Computed values

PET-MAD-S 1.6 (machine-learned potential) predicts that Nb2TaAu2 in I4/mmm has a shear modulus (Hill average) of 57.77 GPa, a Young's modulus (Hill average) of 154.6 GPa, an elastic constant C11 of 197.8 GPa, an elastic constant C12 of 152.8 GPa, an elastic constant C13 of 121.2 GPa and an elastic constant C33 of 248.4 GPa.